Calculated properties

Within HSE06 hybrid DFT, an O vacancy near the interface of SiO2 on GaN(1-100) (5.4 Å into the amorphous SiO2 from interface 1, at a site bonded to 2 Si) (remark: one site in one model) is found to have a total spin moment in charge state +1 of 1 μB, a minimum silicon–silicon separation across the vacancy in the +1 charge state of 2.82 angstrom and a Hirshfeld spin moment of the Si atom carrying the most spin, charge state +1 of 0.35 μB.

C at an interstitial site near the interface between (11̄00)-oriented 4H-SiC and its SiO₂ overlayer (depth 2.4 Å on the 4H-SiC side of interface 1, 1-C/2-Si bonded at q = +2, 1-C/3-Si bonded at q = -2) was studied in HSE06 hybrid DFT (remark: one site in one model; its depth differs with its charge), where its total spin moment in charge state -1 equals 1 μB, its nearest-neighbour distance of the C atom (C–C), q = -1 equals 1.443 angstrom, its partial charge of the carbon atom from intrinsic atomic orbitals, charge state -1 equals -0.83 e and its Hirshfeld spin moment of the C atom carrying the most spin, charge state -1 equals 0.47 μB.

Within HSE06 hybrid DFT, an O vacancy with added NH near the interface of Al2O3 on As-terminated In0.5Ga0.5As(001) (1.0 Å from the upper As-terminated (001) face of In₀.₅Ga₀.₅As, interface 1, into amorphous Al₂O₃) (remark: one site in one model) is found to have a total spin moment in charge state 0 of 0.00 μB.

H at an interstitial site near the interface between (0001)-oriented 4H-SiC and its Al₂O₃ overlayer (d = 4.6 Å into a-Al₂O₃, interface 2 (4H-SiC C face, (0001̄)), 1O bonded at charge +1, 1O bonded at charge -1) was studied in HSE06 hybrid DFT (remark: one site in one model; involves a charge that breaks a bond of the interface's own; the H stays a proton, with its electrons on the stack's own atoms; its depth differs with its charge), where its total spin moment in charge state -1 equals 0.00 μB, its nearest-neighbor distance of the H atom, to O, charge state -1 equals 1.009 angstrom and its partial charge of the hydrogen atom from intrinsic atomic orbitals, charge state -1 equals 0.39 e.

a Si vacancy defect near the (001) Si/HfSiO₄ interface (4-fold Si-coordinated site in Si, 4.6 Å away from interface 1, where the upper Si(001) face meets HfSiO₄) was studied in HSE06 hybrid DFT (remark: one site in one model), where its total spin moment in charge state -1 equals 1 μB, its minimum silicon–silicon separation across the vacancy in the -1 charge state equals 2.63 angstrom and its Hirshfeld spin moment of the Si atom carrying the most spin, charge state -1 equals 0.40 μB.

Within HSE06 hybrid DFT, Si on Ga's site near the interface of amorphous SiO2 on amorphous InGaZnO4 (3.7 Å into the amorphous InGaZnO4 from interface 2, at a site bonded to 5 O) (remark: one site in one model) is found to have a total spin moment in charge state +1 of 0.00 μB, a nearest-neighbor distance of the Si atom, to O, charge state +1 of 1.621 angstrom and a partial charge of the silicon atom from intrinsic atomic orbitals, charge state +1 of 1.69 e.

As on Ga's site near the interface of pseudomorphic In0.5Ga0.5As on InP(001) (2.3 Å into the In0.5Ga0.5As from interface 1, at a site bonded to 4 As) was studied in HSE06 hybrid DFT (remark: one site in one model), where its total spin moment in charge state +1 equals 1 μB, its nearest-neighbour distance of the As atom (As–As), q = +1 equals 2.520 angstrom, its partial charge of the arsenic atom from intrinsic atomic orbitals, charge state +1 equals 0.26 e and its Hirshfeld spin moment of the As atom carrying the most spin, charge state +1 equals 0.17 μB.

Within HSE06 hybrid DFT, Si on Ga's site with added H near the interface of Si3N4 on the polar faces of Al0.25Ga0.75N (3.2 Å into the Al0.25Ga0.75N from interface 1, the metal face, (0001), of Al0.25Ga0.75N against Si3N4) (remark: one site in one model; the passivant doesn't stay bonded at the defect; its depth differs with its charge) is found to have a total spin moment in charge state +1 of 1 μB and a Hirshfeld spin moment of the Ga atom carrying the most spin, charge state +1 of 0.38 μB.

Within HSE06 hybrid DFT, W on Si's site near the interface of pseudomorphic Si0.75Ge0.25 on Si(001) (2.0 Å into the Si from interface 1, at a site bonded to 4 Si) (remark: one site in one model) is found to have a total spin moment in charge state 0 of 2 μB, a nearest-neighbor distance of the W atom, to Si, charge state 0 of 2.442 angstrom, a partial charge of the tungsten atom from intrinsic atomic orbitals, charge state 0 of 0.42 e and a Hirshfeld spin moment of the W atom carrying the most spin, charge state 0 of 1.56 μB.

Within HSE06 hybrid DFT, V_N defect in the interface region of Al₂O₃ on Al₀.₂₅Ga₀.₇₅N(0001) (0.9 Å deep in Al₀.₂₅Ga₀.₇₅N from interface 2, the N-polar (0001̄) face of Al₀.₂₅Ga₀.₇₅N in contact with Al₂O₃, coordinated by 1 Al and 3 Ga) (remark: one site in one model) is found to have a total spin moment in charge state -1 of 0.00 μB and a minimum gallium–gallium separation across the vacancy in the -1 charge state of 2.59 angstrom.

tin substituting for indium near the interface of amorphous HfO₂ on amorphous In₃GaZn₂O₈ (within a-In₃GaZn₂O₈, 2.4 Å beyond interface 2, first shell of 6 O) was studied in HSE06 hybrid DFT (remark: one site in one model), where its total spin moment in charge state +1 equals 0.00 μB, its nearest-neighbor distance of the Sn atom, to O, charge state +1 equals 2.003 angstrom and its partial charge of the tin atom from intrinsic atomic orbitals, charge state +1 equals 1.71 e.

Ga-site Si in free-standing GaTe single layer was studied in HSE06 hybrid DFT (remark: such sites, shapes and spins missed their lab check), where its total spin moment, charge state +1 equals 0.0 μB, its distance from Si to the nearest Ga atom, charge state q = +1 equals 2.45 angstrom, its Bader charge of the Si atom in charge state +1 equals 0.59 e, its total spin moment, charge state 0 equals 1 μB, its distance from Si to the nearest Ga atom, charge state q = 0 equals 2.48 angstrom and its Bader charge of the Si atom in charge state 0 equals 0.40 e.

a regular Si-Si bond with added F near the interface of SiO2 on Si(001) (model 2) (1.9 Å into the Si from interface 1) was studied in HSE06 hybrid DFT (remark: one site in one model), where its total spin moment in charge state 0 equals 1 μB, its nearest-neighbor distance of the F atom, to Si, charge state 0 equals 1.607 angstrom, its partial charge of the fluorine atom from intrinsic atomic orbitals, charge state 0 equals -0.55 e and its Hirshfeld spin moment of the Si atom carrying the most spin, charge state 0 equals 0.54 μB.

Within HSE06 hybrid DFT, a vacant N site near the interface of SiO₂ on both polar faces of Al₀.₂₅Ga₀.₇₅N (3.2 Å deep in Al₀.₂₅Ga₀.₇₅N from interface 2, the N-polar (0001̄) face of Al₀.₂₅Ga₀.₇₅N in contact with SiO₂, coordinated by 2 Al and 2 Ga) (remark: one site in one model) is found to have a total spin moment in charge state +2 of 1 μB, a smallest Al-Ga spacing across the vacancy for defect charge +2 of 3.39 angstrom and a Hirshfeld spin moment of the Ga atom carrying the most spin, charge state +2 of 0.23 μB.

interstitial oxygen close to the interface of a-Al₂O₃ on 1L MoS₂ (2.1 Å from interface 1 inside amorphous Al₂O₃, coordinated by 1 Al + 1 O in the +2 charge state and by 2 Al + 1 H in the -2 state) was studied in HSE06+D3(BJ) (remark: one site in one model), where its total spin moment in charge state 0 equals 0.00 μB, its nearest-neighbour distance of the O atom (O–O), q = 0 equals 1.495 angstrom and its partial charge of the oxygen atom from intrinsic atomic orbitals, charge state 0 equals -0.52 e.

Within r2SCAN meta-GGA, an extra Ag atom in hydrogenated amorphous silicon carbide (SiC:H) with 42% H (charge state 0, averaged over the lowest-energy site in each cell) (remark: the glass is a bond-switching model) is found to have a net magnetic moment (spin) of 1 μB.

Within HSE06 hybrid DFT, a dangling-bond center As2O≡In• near the interface between Al₂O₃ and an In-terminated InAs(001) substrate (site in InAs, distance to interface 2 = 0.5 Å, lower (001) face terminated by cations, next to Al₂O₃) (remark: one site in one model) is found to have a total spin moment in charge state +1 of 0.00 μB, a nearest-neighbor distance of the In atom, to O, charge state +1 of 2.065 angstrom and a partial charge of the indium atom from intrinsic atomic orbitals, charge state +1 of 0.71 e.

a missing Mo atom near the interface between an amorphous HfO₂ overlayer and monolayer MoS₂ (3.1 Å inside the 1L-MoS₂ from interface 2, site with 6 bonds to S) was studied in HSE06+D3(BJ) (remark: one site in one model; the carrier is trapped on other atoms nearby), where its total spin moment in charge state +1 equals 1 μB, its minimum sulfur–sulfur separation across the vacancy in the +1 charge state equals 2.04 angstrom and its Hirshfeld spin moment of the Mo atom carrying the most spin, charge state +1 equals 0.59 μB.

free-standing pristine monolayer 1H-MoTe2 (sheet cell of 63 atoms, periodically repeated) was studied in r2SCAN+rVV10, where its net spin moment equals 0.00 μB and its radius of the widest straight channel through the sheet (to the nuclei) equals 2.05 Å.

the Sn interstitial defect in hydrogenated amorphous silicon nitride with excess Si (SiN:H, 13 at.% H) (charge state +2, averaged over the lowest-energy site in each cell) was studied in r2SCAN meta-GGA (remark: the glass is a bond-switching model), where its net magnetic moment (spin) equals 0.0 μB.

Within HSE06 hybrid DFT, V_Si plus added H close to the interface between Si₃N₄ and Si(001) (3.8 Å on the silicon side of interface no. 1) (remark: one site in one model) is found to have a total spin moment in charge state 0 of 1 μB, a nearest-neighbor distance of the H atom, to Si, charge state 0 of 1.493 angstrom, a partial charge of the hydrogen atom from intrinsic atomic orbitals, charge state 0 of -0.09 e and a Hirshfeld spin moment of the Si atom carrying the most spin, charge state 0 of 0.49 μB.

Within HSE06 hybrid DFT, zinc substituting for hafnium near the interface of amorphous HfO₂ on amorphous InGa₃Zn₂O₈ (within a-HfO₂, 0.9 Å beyond interface 2, first shell of 6 O) (remark: one site in one model) is found to have a total spin moment in charge state 0 of 0.00 μB, a nearest-neighbor distance of the Zn atom, to O, charge state 0 of 1.884 angstrom and a partial charge of the zinc atom from intrinsic atomic orbitals, charge state 0 of 1.52 e.

Within HSE06 hybrid DFT, an O vacancy with added H near the interface of orthorhombic Hf0.5Zr0.5O2(100) on amorphous SiO2 (5.7 Å into the amorphous SiO2 from interface 1) (remark: one site in one model) is found to have a total spin moment in charge state 0 of 1 μB, a nearest-neighbor distance of the H atom, to Si, charge state 0 of 1.468 angstrom, a partial charge of the hydrogen atom from intrinsic atomic orbitals, charge state 0 of -0.18 e and a Hirshfeld spin moment of the Si atom carrying the most spin, charge state 0 of 0.68 μB.

Within HSE06 hybrid DFT, an As dangling bond (backed by two Ga and one As) with added F near the interface of Al2O3 on As-terminated GaAs(001) (depth 1.2 Å in GaAs from interface 2, between its lower As-terminated (001) face and Al₂O₃) (remark: one site in one model; the passivant doesn't stay bonded at the defect; the defect moves or rebonds away from this site) is found to have a total spin moment in charge state -1 of 1 μB, a nearest-neighbor distance of the F atom, to Al, charge state -1 of 1.787 angstrom, a partial charge of the fluorine atom from intrinsic atomic orbitals, charge state -1 of -0.51 e and a Hirshfeld spin moment of the As atom carrying the most spin, charge state -1 of 0.57 μB.

an individual Br atom on an unsupported graphene layer without defects (at the transition state for permeation) was studied in r2SCAN+rVV10 (remark: bonds of the sheet break open), where its net spin moment equals 1 μB.

Within HSE06 hybrid DFT, a Si vacancy defect near the (001) Si/Si₂N₂O interface (d = 3.5 Å into Si from interface 2, 4 bonded Si neighbours) (remark: one site in one model; the carrier is trapped on other atoms nearby) is found to have a total spin moment in charge state -1 of 1 μB, a minimum silicon–silicon separation across the vacancy in the -1 charge state of 2.44 angstrom and a Hirshfeld spin moment of the Si atom carrying the most spin, charge state -1 of 0.39 μB.

a regular Si-Si bond with added 2 F near the interface of SiO₂ on Si₀.₇₅Ge₀.₂₅(001) strained to Si (1.5 Å from interface 1 on the Si₀.₇₅Ge₀.₂₅ side) was studied in HSE06 hybrid DFT (remark: one site in one model), where its total spin moment in charge state +2 equals 0.00 μB.

Within RPBE-D3(0) on r2SCAN+rVV10 geometries, one Si atom on freestanding graphene perforated by a six-carbon, single-hexagon pore (at the transition state for permeation) (remark: the top is no saddle, but the path's highest minimum; the spin state depends on the k-mesh) is found to have a net spin moment of 0.00 μB, a largest opposing on-site moment, absolute value inside the PAW augmentation sphere of 0.52 μB and a largest site-projected magnetic moment, absolute value within its PAW sphere of 0.53 μB.

Within HSE06 hybrid DFT, an O vacancy with 2 N in place of 2 O beside it near the interface of monoclinic HfO2(001) on amorphous SiO2 (0.2 Å from interface 1 in m-HfO₂) (remark: one site in one model; the defect moves or rebonds away from this site) is found to have a total spin moment in charge state -1 of 1 μB and a Hirshfeld spin moment of the Si atom carrying the most spin, charge state -1 of 0.38 μB.

defect complex of an oxygen vacancy and an added sulfur atom near the a-Al₂O₃/a-InGaZnO₄ heterointerface (within non-crystalline Al₂O₃, 0.6 Å from interface no. 1) was studied in HSE06 hybrid DFT (remark: one site in one model; the passivant doesn't stay bonded at the defect; its depth differs with its charge), where its total spin moment in charge state +6 equals 0.00 μB, its nearest-neighbor distance of the S atom, to O, charge state +6 equals 1.486 angstrom and its partial charge of the sulfur atom from intrinsic atomic orbitals, charge state +6 equals 1.72 e.

defect complex of an oxygen vacancy and an added hydrogen atom near the a-HfO₂/a-Al₂O₃ heterointerface (within non-crystalline HfO₂, 0.9 Å from interface no. 1) was studied in HSE06 hybrid DFT (remark: one site in one model), where its total spin moment in charge state +1 equals 0.00 μB, its nearest-neighbor distance of the H atom, to Hf, charge state +1 equals 1.890 angstrom and its partial charge of the hydrogen atom from intrinsic atomic orbitals, charge state +1 equals -0.28 e.

a near-interface Si vacancy, ZrO₂/SiO₂ on (001) Si (4-fold Si-coordinated site in Si, 1.7 Å away from interface 1, where the upper Si(001) face meets SiO₂) was studied in HSE06 hybrid DFT (remark: one site in one model; the defect moves or rebonds away from this site), where its total spin moment in charge state +1 equals 1 μB, its minimum silicon–silicon separation across the vacancy in the +1 charge state equals 3.01 angstrom and its Hirshfeld spin moment of the Si atom carrying the most spin, charge state +1 equals 0.53 μB.